Simulation summary

1. Si2N2O (space group Cmc21), +3% biaxial strain in the (010) plane, other dimensions held: PBE directionally averaged hole effective mass (harmonic mean) 1.907 m₀, mean in-plane stress (negative in compression) 11.04 GPa
2. MoW3S6Se2 (space group Cm): r2SCAN directionally averaged hole effective mass (harmonic mean) 0.677 m₀
3. YGa2AlN4 (space group P-42m, #111): PBEsol directionally averaged hole effective mass (harmonic mean) 1.211 m₀
4. SnSi7C8 (space group P3m1, #156), +1.2% (0001) biaxial strain: PBEsol directionally averaged hole effective mass (harmonic mean) 0.624 m₀, ΔE vs. the undeformed cell 5.179 meV per atom, mean in-plane stress (negative in compression) 6.147 GPa